## BaNb4O6 in Cmmm, orthorhombic, substitutional Cl on the O site (Cl_O) (4-fold site), 1 of 18 replaced
r2SCAN results
substitution energy: 5.8 eV

## Sr3HfGe2O9 in P-3m1, trigonal, substitutional Ga on the Ge site (Ga_Ge), 1 of 6 replaced
r²SCAN+D3(BJ)-ATM results
remark: doubtful
net spin moment of the cell: 1 μB

## SrSiF in C2/m, monoclinic
HSE06 results
calculated band gap: 0.9 eV

## MgSc2InN in P4/mmm, tetragonal, neutral Sc-on-Mg antisite defect (Sc_Mg), periodic cell with 30 atoms
HSE06 results
density of states within about 0.4 eV of the Fermi level: 0.193 states/eV per atom

## KLiS in P4/nmm, tetragonal, (100) face, 12.8-Å-thick slab
HSE06 results
ionization energy: 4.6 eV

## CoPtSi in P4/nmm
r2SCAN results
density of states within about 0.4 eV of the Fermi level: 0.788 states/eV per atom

## Ta3Sn in Pm-3n, Be substituting for Sn, 12.5% Be
HSE06 results
remark: doubtful: the average over energy may be far from the value at the Fermi level itself, and can even change the other way
density of states within about 0.4 eV of the Fermi level: 0.796 states/eV per atom

## ZrFeNi4 in F-43m, cubic, substitutional Pt on the Ni site (Pt_Ni), 1 of 16 replaced
SOGGA results
remark: doubtful: it includes the strain energy of another functional's geometry
substitution energy: -0.4 eV